Calculated properties

compound & space group & case & functional & calculated band gap [eV] \\
\hline
tungsten(IV) sulfide & - & two-dimensional (2D) nanosheet, two layers, turned 180°, S over W & PBE+D3(BJ) & 1.4 \\
Pt3As & I4/mmm & - & DFT-PBEsol & 0.0 \\
BiSbSTe2 & - & sheet, two layers, parallel, Te over Sb & DFT (LDA) & 0.5 \\
ordered Sn$_{0.5}$Ge$_{0.5}$S$_{0.25}$Se$_{0.25}$Te$_{0.5}$ & Pm & 2 + 2 superlattice & GW (G0W0 from PBEsol) & 0.5 \\